Relaxed structures from a DFT study of a free-standing 1.12 nm thick (111) film of RuAl (Pm-3m); 13 atomic layers, both faces Al-terminated, with 6.5 O atoms/nm² adsorbed in an ordered layer on the top face

They can include metastable forms, forms that only their symmetry keeps from distorting, and reference structures, such as a clean host or a free molecule. Many lattices were held, and may come from another functional.

A film (7 Al, 1 O and 6 Ru atoms), relaxed in PBEsol:
14
Lattice="4.2186 0 0 2.1093 3.6534 0 0 0 25.3" pbc="T T F"
Al 4.217 0.005 7.607
Ru 2.105 1.223 8.321
Al 4.214 2.441 9.185
Ru 4.212 0.004 10.077
Al 2.105 1.221 10.906
Ru 4.211 2.436 11.74
Al 4.211 0.003 12.631
Ru 2.103 1.223 13.496
Al 4.194 2.442 14.289
Ru 6.308 3.65 15.222
Al 2.116 1.182 16.116
Ru 4.229 2.4 16.818
Al 2.222 3.597 17.678
O 1.358 1.306 18.023

A film (7 Al, 1 O and 6 Ru atoms), relaxed in PBEsol:
14
Lattice="4.2186 0 0 2.1093 3.6534 0 0 0 25.3" pbc="T T F"
Al 6.249 3.614 7.636
Ru 2.029 1.177 8.357
Al 4.138 2.394 9.218
Ru 6.243 3.608 10.108
Al 2.026 1.172 10.935
Ru 4.133 2.387 11.775
Al 6.246 3.606 12.668
Ru 2.037 1.174 13.513
Al 4.14 2.386 14.353
Ru 6.25 3.603 15.256
Al 2.062 1.184 16.038
Ru 4.165 2.4 17.017
Al 0.048 0.024 17.759
O 5.07 2.93 18.649

A film (7 Al, 1 O and 6 Ru atoms), relaxed in PBEsol:
14
Lattice="4.2186 0 0 2.1093 3.6534 0 0 0 25.3" pbc="T T F"
Al 2.136 3.591 7.624
Ru 2.134 1.155 8.342
Al 4.242 2.373 9.203
Ru 2.134 3.587 10.095
Al 2.13 1.15 10.921
Ru 4.24 2.365 11.76
Al 2.126 3.584 12.653
Ru 2.117 1.152 13.497
Al 4.232 2.364 14.337
Ru 2.121 3.581 15.24
Al 2.09 1.162 16.019
Ru 4.204 2.378 16.999
Al 4.1 0.003 17.742
O 3.296 2.909 18.63

A film (7 Al, 1 O and 6 Ru atoms), relaxed in r2SCAN:
14
Lattice="4.2186 0 0 2.1093 3.6534 0 0 0 25.3" pbc="T T F"
Al 0.051 0.008 7.636
Ru 2.16 1.228 8.288
Al 4.27 2.446 9.212
Ru 0.051 0.014 10.081
Al 2.16 1.231 10.91
Ru 4.27 2.455 11.761
Al 0.051 0.015 12.658
Ru 2.16 1.224 13.504
Al 4.27 2.451 14.349
Ru 0.051 0.016 15.26
Al 2.16 1.193 16.016
Ru 4.27 2.398 17.045
Al 2.16 3.493 17.745
O 4.27 1.308 18.662

A film (7 Al, 1 O and 6 Ru atoms), relaxed in PBEsol:
14
Lattice="4.2186 0 0 2.1093 3.6534 0 0 0 25.3" pbc="T T F"
Al 4.182 0.001 7.613
Ru 2.075 1.219 8.326
Al 4.184 2.437 9.191
Ru 4.185 0.001 10.083
Al 2.072 1.216 10.911
Ru 4.182 2.433 11.745
Al 4.179 0 12.637
Ru 2.066 1.222 13.501
Al 4.191 2.441 14.294
Ru 6.292 3.651 15.23
Al 2.041 1.186 16.118
Ru 4.146 2.403 16.822
Al 6.144 3.603 17.684
O 2.785 1.321 18.019

A film (7 Al, 1 O and 6 Ru atoms), relaxed in r2SCAN:
14
Lattice="4.2186 0 0 2.1093 3.6534 0 0 0 25.3" pbc="T T F"
Al 6.289 3.653 7.625
Ru 2.071 1.218 8.274
Al 4.179 2.439 9.196
Ru 4.178 0.005 10.069
Al 2.066 1.224 10.901
Ru 4.178 2.443 11.743
Al 4.171 0.014 12.634
Ru 2.054 1.238 13.507
Al 4.182 2.457 14.308
Ru 4.176 0.013 15.228
Al 2.054 1.198 16.132
Ru 4.151 2.416 16.852
Al 6.183 3.616 17.666
O 2.793 1.201 18.04
